Calculated properties

| crystal | system | method | remark | result |
|---|---|---|---|---|
| reduced-density amorphous InGaZnO$_4$ (ρ = 5.53 g cm⁻³) | 10 non-hydroxyl O atoms (those within 4 Å of the defect) at interstitial H (charge -1; as a hydroxyl; nearest metals Ga at 2.4 Å, In at 2.8 Å, In at 2.8 Å, Ga at 2.9 Å and Zn at 2.9 Å) | DFT (r2SCAN) | not checked against measurements; a learned potential made the glass; it may ionize in a larger cell; metals trap two of the electrons, and in HSE06 such forms are almost never as stable as charge +1; includes a lasting rearrangement of the glass; without the cell's charged background, about 0.2 eV higher per unit of positive charge | mean initial-state chemical shift in O 1s binding energy with respect to the same sites in the defect-free host -0.07 eV |
| orthorhombic Hf$_{0.5}$Zr$_{0.5}$O$_2$ sandwiched between two TiN(111) electrodes | model's 26 O atoms bonded to two Hf and one Zr in the orthorhombic Hf0.5Zr0.5O2 in a stack | PBEsol on r²SCAN geometries | atoms' shifts narrowly missed their lab check; one small model of the interface; the stack's own moments are left out; the shift's zero is unsure by a few tenths of an eV | mean initial-state O 1s binding-energy shift (relative to the mean line 3 to 5.5 Å from the metal in the orthorhombic Hf0.5Zr0.5O2) -0.33 eV; lowest initial-state O 1s binding-energy shift (relative to the mean line 3 to 5.5 Å from the metal in the orthorhombic Hf0.5Zr0.5O2) -0.50 eV; highest initial-state O 1s binding-energy shift (relative to the mean line 3 to 5.5 Å from the metal in the orthorhombic Hf0.5Zr0.5O2) -0.06 eV |
| a-In-Zn-O (cation ratio In:Zn = 1:3) | 13 O atoms (those within 4 Å of the defect) at an O vacancy holding one H (charge +1; as H on metal; the missing O was bonded to 1 In and 3 Zn; nearest metals Zn at 2.0 Å, Zn at 2.0 Å, In at 2.4 Å, Zn at 2.4 Å and Zn at 3.2 Å) | DFT (r2SCAN) | not checked against measurements; a learned potential made the glass; without the cell's charged background, about 0.2 eV higher per unit of positive charge | mean initial-state chemical shift in O 1s binding energy with respect to the same sites in the defect-free host 0.10 eV |
| amorphous indium gallium zinc oxide with an atomic ratio of In:Ga:Zn = 1:2:1 | 19 O atoms (those within 4 Å of the defect) at an O vacancy holding two H (charge 0; as two H on metals; the missing O was bonded to 1 In, 2 Ga and 1 Zn; nearest metals Zn at 1.9 Å, Ga at 2.0 Å, In at 2.2 Å, Ga at 3.0 Å and Ga at 3.2 Å) | DFT (r2SCAN) | not checked against measurements; a learned potential made the glass; includes a lasting rearrangement of the glass | mean initial-state chemical shift in O 1s binding energy with respect to the same sites in the defect-free host -0.06 eV |
| m-HfO$_2$(010) with TiN(001) top and bottom electrodes | model's 4 O atoms bonded to two Hf in the monoclinic HfO2(010) in a stack | PBEsol on r²SCAN geometries | atoms' shifts narrowly missed their lab check; one small model of the interface; the stack has a lower, rebuilt form; the shift's zero is unsure by a few tenths of an eV | mean initial-state O 1s chemical shift referenced to the average binding energy in monoclinic HfO$_2$(010) between 3 and 5.5 Å from the metal -0.49 eV; minimum initial-state O 1s core-level shift relative to the mean line position 3 to 5.5 Å from the metal in monoclinic HfO$_2$(010) -1.00 eV; max. initial-state O 1s BE shift vs. the mean line in m-HfO$_2$(010) 3–5.5 Å from the metal -0.15 eV |
| amorphous Al$_2$O$_3$ film on bixbyite-phase In$_2$O$_3$(001) | model's 5 O atoms bonded to four Al in the amorphous Al2O3 in a stack | PBEsol on HSE06 geometries | atoms' shifts narrowly missed their lab check; one small model of the interface; includes this model's interface dipole | mean initial-state O 1s binding-energy shift (relative to the mean line inside the bixbyite In2O3) -0.12 eV; lowest initial-state O 1s binding-energy shift (relative to the mean line inside the bixbyite In2O3) -0.53 eV; highest initial-state O 1s binding-energy shift (relative to the mean line inside the bixbyite In2O3) 0.76 eV |
| amorphous In-Ga-Zn oxide (In:Ga:Zn = 4:2:3) | 12 O atoms (those within 4 Å of the defect) at an O vacancy holding one H (charge -1; as H on metal; the missing O was bonded to 3 In and 1 Zn; nearest metals In at 2.2 Å, In at 2.2 Å, Zn at 2.3 Å, In at 2.3 Å and Ga at 3.2 Å) | DFT (r2SCAN) | not checked against measurements; a learned potential made the glass; it may ionize in a larger cell; metals trap two of the electrons, and in HSE06 such forms are almost never as stable as charge +1; without the cell's charged background, about 0.2 eV higher per unit of positive charge | mean initial-state chemical shift in O 1s binding energy with respect to the same sites in the defect-free host 0.01 eV |
| amorphous In-Ga oxide (In:Ga = 3:1) | 16 O atoms (those within 4 Å of the defect) at an O vacancy holding two H (charge 0; as two H on metals; the missing O was bonded to 2 In and 2 Ga; nearest metals Ga at 2.1 Å, In at 2.1 Å, Ga at 2.2 Å, In at 2.5 Å and Ga at 3.3 Å) | DFT (r2SCAN) | not checked against measurements; a learned potential made the glass | mean initial-state chemical shift in O 1s binding energy with respect to the same sites in the defect-free host 0.04 eV |